DFT results

| formula | system | theory | relative enthalpy ΔH (vs. NiAs-type) [meV per atom] |
|---|---|---|---|
| B2 CaTe | at 1.5 GPa | PET-OMat-S+D3(BJ) (machine-learned potential) | 209.4 |